Computed values

LiNbSe3 (R3c, no. 161)
functional: SevenNet-0+D3(BJ) (machine-learned potential)
remark: doubtful: the cell is unstable against strain in DFT
second-order elastic constant C11: 62.29 GPa
second-order elastic constant C12: 20.06 GPa
second-order elastic constant C13: 27.94 GPa
second-order elastic constant C33: 63.25 GPa
second-order elastic constant C44: -15.86 GPa

B2 NiGa (Pm-3m)
functional: SevenNet-l3i5 (machine-learned potential)
second-order elastic constant C11: 143.6 GPa
second-order elastic constant C12: 146.0 GPa
second-order elastic constant C44: 44.44 GPa

PtNiAs (P4/nmm, no. 129)
functional: PET-OMat-S (machine-learned potential)
second-order elastic constant C11: 175.8 GPa
second-order elastic constant C12: 135.0 GPa
second-order elastic constant C13: 153.2 GPa
second-order elastic constant C33: 236.0 GPa
second-order elastic constant C44: -213.1 GPa

CoPt (Pm-3m, no. 221)
functional: PBE
remark: doubtful: the cell is unstable against strain in DFT
second-order elastic constant C11: 117.3 GPa
second-order elastic constant C12: 252.6 GPa
second-order elastic constant C44: 122.8 GPa

Lu2O3 (P-3m1), on the lattice of La2O3
functional: MACE-MPA-0 (machine-learned potential)
second-order elastic constant C11: 71.47 GPa
second-order elastic constant C12: 19.09 GPa
second-order elastic constant C13: 5.99 GPa
second-order elastic constant C33: 94.65 GPa
second-order elastic constant C44: -42.57 GPa

Ta (Fm-3m, no. 225)
functional: optB86b-vdW
remark: doubtful: the cell is unstable against strain in DFT
second-order elastic constant C11: 109.6 GPa
second-order elastic constant C12: 241.6 GPa
second-order elastic constant C44: 53.60 GPa

bcc Co
functional: PBEsol
remark: doubtful: the cell is unstable against strain in DFT
second-order elastic constant C11: 202.7 GPa
second-order elastic constant C12: 254.8 GPa
second-order elastic constant C44: 153.2 GPa

TiCoCuPt (P4mm)
functional: PET-OMat-S (machine-learned potential)
second-order elastic constant C11: 135.4 GPa
second-order elastic constant C12: 217.7 GPa
second-order elastic constant C13: 149.6 GPa
second-order elastic constant C33: 252.6 GPa
second-order elastic constant C44: 72.19 GPa

NbCu (P-6m2, no. 187)
functional: SevenNet-0 (machine-learned potential)
second-order elastic constant C11: 120.0 GPa
second-order elastic constant C12: 156.8 GPa
second-order elastic constant C13: 114.9 GPa
second-order elastic constant C33: 317.4 GPa
second-order elastic constant C44: 32.05 GPa

TiCoAl2 (Fm-3m, no. 225)
functional: r2SCAN
remark: doubtful: the cell is unstable against strain in DFT
second-order elastic constant C11: 50.54 GPa
second-order elastic constant C12: 178.7 GPa
second-order elastic constant C44: 2.73 GPa

HfSi5C6 (P3m1, no. 156)
functional: PET-OMat-S (machine-learned potential)
second-order elastic constant C11: 365.9 GPa
second-order elastic constant C12: 125.4 GPa
second-order elastic constant C13: 60.64 GPa
second-order elastic constant C33: 464.6 GPa
second-order elastic constant C44: -1282 GPa

Mg4PbP2Sb2 (P4/mmm)
functional: MACE-MPA-0 (machine-learned potential)
second-order elastic constant C11: 71.58 GPa
second-order elastic constant C12: 39.43 GPa
second-order elastic constant C13: 32.53 GPa
second-order elastic constant C33: 51.61 GPa
second-order elastic constant C44: -0.52 GPa

AgAu2In (F-43m, no. 216)
functional: SevenNet-0 (machine-learned potential)
second-order elastic constant C11: 76.07 GPa
second-order elastic constant C12: 102.3 GPa
second-order elastic constant C44: 12.31 GPa

MgPbSe2 (R3m, no. 160)
functional: MACE-MPA-0 (machine-learned potential)
second-order elastic constant C11: 45.74 GPa
second-order elastic constant C12: 28.09 GPa
second-order elastic constant C13: 22.21 GPa
second-order elastic constant C33: 63.73 GPa
second-order elastic constant C44: -1.87 GPa

LiCaSn2 (F-43m, no. 216)
functional: MACE-MPA-0 (machine-learned potential)
second-order elastic constant C11: 25.66 GPa
second-order elastic constant C12: 43.77 GPa
second-order elastic constant C44: 2.73 GPa

CeOSe (F-43m, no. 216)
functional: LDA
remark: doubtful: the cell is unstable against strain in DFT
second-order elastic constant C11: 157.6 GPa
second-order elastic constant C12: 73.30 GPa
second-order elastic constant C44: -654.4 GPa

Th2Ag (I4/mcm, no. 140)
functional: SevenNet-l3i5 (machine-learned potential)
second-order elastic constant C11: 86.52 GPa
second-order elastic constant C12: 75.26 GPa
second-order elastic constant C13: 61.65 GPa
second-order elastic constant C33: 108.8 GPa
second-order elastic constant C44: 13.48 GPa

PbCdTe2 (R3m, no. 160)
functional: SevenNet-l3i5 (machine-learned potential)
second-order elastic constant C11: 34.70 GPa
second-order elastic constant C12: 22.18 GPa
second-order elastic constant C13: 21.14 GPa
second-order elastic constant C33: 43.96 GPa
second-order elastic constant C44: 0.20 GPa

Lu2CH2 (I-4m2, no. 119)
functional: PET-OMAD-S (machine-learned potential)
remark: doubtful: the cell is unstable against strain in DFT
second-order elastic constant C11: 70.41 GPa
second-order elastic constant C12: 31.67 GPa
second-order elastic constant C13: 41.94 GPa
second-order elastic constant C33: 101.7 GPa
second-order elastic constant C44: -5.72 GPa

Fe2AsBr (R-3m, no. 166)
functional: PET-OMat-S (machine-learned potential)
second-order elastic constant C11: 90.51 GPa
second-order elastic constant C12: 79.60 GPa
second-order elastic constant C13: 23.90 GPa
second-order elastic constant C33: 94.37 GPa
second-order elastic constant C44: -3.80 GPa

LaLuO3 (P-3m1)
functional: MACE-MPA-0 (machine-learned potential)
second-order elastic constant C11: 172.4 GPa
second-order elastic constant C12: 139.1 GPa
second-order elastic constant C13: 90.44 GPa
second-order elastic constant C33: 150.2 GPa
second-order elastic constant C44: 69.87 GPa

CsCl-type TiRh
functional: r2SCAN
remark: doubtful: the cell is unstable against strain in DFT
second-order elastic constant C11: 144.9 GPa
second-order elastic constant C12: 232.6 GPa
second-order elastic constant C44: 59.88 GPa

rock-salt HfN (Fm-3m, no. 225)
functional: PBEsol
remark: doubtful
second-order elastic constant C11: 657.0 GPa
measured: C11 = 679 GPa (rock salt)

CuSbPCl (P3m1, no. 156)
functional: MACE-MPA-0+D3(BJ) (machine-learned potential)
second-order elastic constant C11: 64.94 GPa
second-order elastic constant C12: 34.41 GPa
second-order elastic constant C13: 32.92 GPa
second-order elastic constant C33: 106.7 GPa
second-order elastic constant C44: 4.86 GPa